Simulation summary

Formula; Symmetry; Theory; Largest spin moment within a sphere [μB]
Ti₃Zn₂In₂; No. 65; r²SCAN; 1.03
K3TlPa2Te6; C2/m; r2SCAN+rVV10; 1.04